| Formula | Space group | System | Functional | Result |
|---|---|---|---|---|
| Y8AuIn3 | P63mc | 197Au Mössbauer spectrum | r2SCAN | quadrupole splitting (Au) 1.64 mm/s; field gradient Vzz (Au) 15.4 ×10²¹ V/m²; field gradient's asymmetry (Au) 0.00 |
| IrNi2MgC | P4/mmm | 193Ir Mössbauer spectroscopy | r2SCAN | quadrupole splitting (Ir) -3.54 mm/s; field gradient Vzz (Ir) -23.0 ×10²¹ V/m²; field gradient's asymmetry (Ir) 0.00 |
| IrMg3 | P63/mmc | 193Ir Mössbauer spectroscopy | r2SCAN | quadrupole splitting (Ir) -0.53 mm/s; field gradient Vzz (Ir) -3.46 ×10²¹ V/m²; field gradient's asymmetry (Ir) 0.00 |
| Nb2SnAuS4 | P-3m1 | 197Au Mössbauer spectroscopy | r2SCAN | quadrupole splitting (Au) -4.31 mm/s; field gradient Vzz (Au) -40.6 ×10²¹ V/m²; field gradient's asymmetry (Au) 0.00 |
| Ga5IrZr3 | P-62m | 193Ir Mössbauer spectroscopy | r2SCAN | quadrupole splitting (Ir) 0.33 mm/s; field gradient Vzz (Ir) 2.14 ×10²¹ V/m²; field gradient's asymmetry (Ir) 0.00 |
| C16H18AuCl2NO2 | P-1 | 197Au Mössbauer spectroscopy | r²SCAN+rVV10 | quadrupole splitting (Au) 4.43 mm/s; field gradient Vzz (Au) 40.7 ×10²¹ V/m²; field gradient's asymmetry (Au) 0.40 |
| FeIrZn | Cmcm | 193Ir Mössbauer spectrum | r2SCAN | quadrupole splitting (Ir) -1.37 mm/s; field gradient Vzz (Ir) -8.40 ×10²¹ V/m²; field gradient's asymmetry (Ir) 0.60 |
| Bi3Ir2Mg8 | Cmmm | 193Ir Mössbauer spectroscopy | r2SCAN | quadrupole splitting (Ir) 1.24 mm/s; field gradient Vzz (Ir) 8.05 ×10²¹ V/m²; field gradient's asymmetry (Ir) 0.06 |
| Al6Au2Pd | Immm | 197Au Mössbauer spectroscopy | r2SCAN | quadrupole splitting (Au) 0.12 mm/s; field gradient Vzz (Au) 1.10 ×10²¹ V/m²; field gradient's asymmetry (Au) 0.23 |
| La2Ag3Au | Pmm2 | 197Au Mössbauer spectrum | r2SCAN | quadrupole splitting (Au) 3.27 mm/s; field gradient Vzz (Au) 30.8 ×10²¹ V/m²; field gradient's asymmetry (Au) 0.06 |
| Ir2MnCa2 | Immm | 193Ir Mössbauer spectroscopy | r2SCAN | quadrupole splitting (Ir) -3.77 mm/s; field gradient Vzz (Ir) -21.8 ×10²¹ V/m² |
| Sr2LuIrO6 | P21/c | 193Ir Mössbauer spectrum | r2SCAN | quadrupole splitting (Ir) -0.92 mm/s; field gradient Vzz (Ir) -5.73 ×10²¹ V/m²; field gradient's asymmetry (Ir) 0.47 |
| IrFeBaP2 | I-4m2 | 193Ir Mössbauer spectroscopy | r2SCAN | quadrupole splitting (Ir) 2.46 mm/s; field gradient Vzz (Ir) 15.9 ×10²¹ V/m²; field gradient's asymmetry (Ir) 0.06 |
| IrNi3 | Imm2 | 193Ir Mössbauer spectroscopy | r2SCAN | quadrupole splitting (Ir) -0.76 mm/s; field gradient Vzz (Ir) -4.36 ×10²¹ V/m²; field gradient's asymmetry (Ir) 0.92 |
| IrY3Sr | P21/m | 193Ir Mössbauer spectroscopy | r2SCAN | quadrupole splitting (Ir) -3.89 mm/s; field gradient Vzz (Ir) -24.6 ×10²¹ V/m²; field gradient's asymmetry (Ir) 0.39 |
| MgAu2Al | P4/mmm | 197Au Mössbauer spectrum | r2SCAN | quadrupole splitting (Au) -0.48 mm/s; field gradient Vzz (Au) -4.52 ×10²¹ V/m²; field gradient's asymmetry (Au) 0.08 |
| Rh5Ir | Cmmm | 193Ir Mössbauer spectrum | r2SCAN | quadrupole splitting (Ir) 0.10 mm/s; field gradient Vzz (Ir) 0.55 ×10²¹ V/m²; field gradient's asymmetry (Ir) 0.90 |
| AuAg2Sr5 | I4/mcm | 197Au Mössbauer spectroscopy | r2SCAN | quadrupole splitting (Au) -1.52 mm/s; field gradient Vzz (Au) -14.3 ×10²¹ V/m²; field gradient's asymmetry (Au) 0.00 |
| AuBaH2 | P21/c | 197Au Mössbauer spectroscopy | r2SCAN | quadrupole splitting (Au) -8.93 mm/s; field gradient Vzz (Au) -83.8 ×10²¹ V/m²; field gradient's asymmetry (Au) 0.17 |
| Ga3IrLa2 | Cm | 193Ir Mössbauer spectroscopy | r2SCAN | quadrupole splitting (Ir) -1.45 mm/s; field gradient Vzz (Ir) -9.15 ×10²¹ V/m²; field gradient's asymmetry (Ir) 0.38 |
| IrV2S4 | C2/m | 193Ir Mössbauer spectrum | r2SCAN | quadrupole splitting (Ir) 1.48 mm/s; field gradient Vzz (Ir) 8.77 ×10²¹ V/m²; field gradient's asymmetry (Ir) 0.75 |
| In2AuSr | P21/m | 197Au Mössbauer spectroscopy | r2SCAN | quadrupole splitting (Au) 1.49 mm/s; field gradient Vzz (Au) 13.5 ×10²¹ V/m²; field gradient's asymmetry (Au) 0.50 |
| CaIrIn2Ga2 | Pmma | 193Ir Mössbauer spectrum | r2SCAN | quadrupole splitting (Ir) 0.48 mm/s; field gradient Vzz (Ir) 3.08 ×10²¹ V/m²; field gradient's asymmetry (Ir) 0.17 |
| IrSrSb | Pnma | 193Ir Mössbauer spectroscopy | r2SCAN | quadrupole splitting (Ir) 2.60 mm/s; field gradient Vzz (Ir) 16.8 ×10²¹ V/m²; field gradient's asymmetry (Ir) 0.19 |
| IrFe3 | P2/m | 193Ir Mössbauer spectroscopy | r2SCAN | quadrupole splitting (Ir) -0.95 mm/s; field gradient Vzz (Ir) -6.16 ×10²¹ V/m²; field gradient's asymmetry (Ir) 0.04 |
| Au2SrBa2 | P4/mbm | 197Au Mössbauer spectroscopy | r2SCAN | quadrupole splitting (Au) -0.27 mm/s; field gradient Vzz (Au) -2.26 ×10²¹ V/m²; field gradient's asymmetry (Au) 0.88 |
| AuNiFe2N | P4/mmm | 197Au Mössbauer spectroscopy | r2SCAN | quadrupole splitting (Au) -0.16 mm/s; field gradient Vzz (Au) -1.39 ×10²¹ V/m²; field gradient's asymmetry (Au) 0.75 |
| Al6AuRu5 | Immm | 197Au Mössbauer spectroscopy | r2SCAN | quadrupole splitting (Au) -1.09 mm/s; field gradient Vzz (Au) -9.25 ×10²¹ V/m²; field gradient's asymmetry (Au) 0.84 |
| Au2Sr4BaO8 | I4/mmm | 197Au Mössbauer spectroscopy | r2SCAN | quadrupole splitting (Au) 1.90 mm/s; field gradient Vzz (Au) 17.9 ×10²¹ V/m²; field gradient's asymmetry (Au) 0.00 |
| AuFeBr5 | C2/c | 197Au Mössbauer spectroscopy | r²SCAN+rVV10 | quadrupole splitting (Au) 1.33 mm/s; field gradient Vzz (Au) 10.9 ×10²¹ V/m²; field gradient's asymmetry (Au) 0.98 |
| CoRh2IrO8 | P2/m | 193Ir Mössbauer spectrum | r2SCAN | quadrupole splitting (Ir) -3.66 mm/s; field gradient Vzz (Ir) -23.6 ×10²¹ V/m²; field gradient's asymmetry (Ir) 0.12 |
| AuIrBa4I2 | P2/m | 193Ir Mössbauer spectroscopy | r²SCAN+rVV10 | quadrupole splitting (Ir) -1.03 mm/s; field gradient Vzz (Ir) -6.60 ×10²¹ V/m²; field gradient's asymmetry (Ir) 0.27 |